crystal & symmetry & system & functional & remark & N↑ − N↓ in the atom's Voronoi cell [electrons] \\
\hline
monoclinic HfO$_{2}$ & P2$_{1}$/c & complex formed by In replacing Hf and Si replacing Hf (InHf–SiHf), charge 0, spin 1/2, about C1 symmetry, nucleus: Hf with 7 O at 2.02 to 2.33 Å, 3.54 Å from the atom with the most spin & PBEsol on HSE06 geometries & a lower, rearranged state exists & 0.001 \\
4H-SiC & P6$_{3}$mc & complex formed by S replacing C and O in an interstitial position (S$_{C}$–O$_{i}$), 4H polytype, charge +1, spin 1/2, on the quasi-cubic site of C, about C1 symmetry, nucleus: Si with 4 C at 1.80 to 1.89 Å, 1.8 Å from the atom with the most spin & r2SCAN on HSE06 geometries & this charge is never the stable one & 0.016 \\
c-Si & - & complex formed by substitutional Sn and substitutional Te (SnSi–TeSi), charge +1, spin 1/2, about C3v symmetry, nucleus: Si with 4 Si at 2.35 to 2.36 Å, 5.74 Å from the atom with the most spin, mean of 3 alike & PBEsol on HSE06 geometries & probably depends on the cell's size & 0.004 \\